DFT-r2SCAN predicts that NiPtAs2 [No. 164] has a volume of 16 Å³ per atom.

DFT-PBEsol gives BaPbC4N4S4 [No. 5] a volume of 20 Å³ per atom.